[LDA] Ni4ReY in F-43m, at the lattice parameters of YMnNi4: magnetization M = 0.46 μB per atom
[GGA-PBEsol] PdNi4Ag in F-43m, on the lattice of PdCu4Ag: magnetization M = 0.00 μB per atom